Calculations on one impact of a neutral 4 eV Xe atom on pristine Pt(111) (incident angle 45° (0° = normal), undeflected path 0.88 Å from one Pt and 1.29 Å from a second, both in the topmost layer, sample at 0 K, frame with the highest force on the projectile) with r2SCAN+rVV10 on r2SCAN geometries (remark: not checked against measurements; one trajectory, not a mean) yield a potential energy change ΔE_pot from the resting slab and far-off projectile of 1.57 eV.

Calculations on a two-atom system of uncharged Li and Ir in free space (lowest-energy state found, with respect to the isolated atoms) with scalar-relativistic r2SCAN (remark: not checked against measurements; lacks spin-orbit coupling, which matters here) yield an interaction energy ΔE_int at 0.7 Å of 120.5 eV, an interaction energy ΔE_int at 0.8 Å of 71.69 eV, an interaction energy ΔE_int at 0.9 Å of 42.96 eV, an interaction energy ΔE_int at 1 Å of 25.91 eV, an interaction energy ΔE_int at 1.1 Å of 15.84 eV and an interaction energy ΔE_int at 1.2 Å of 9.949 eV.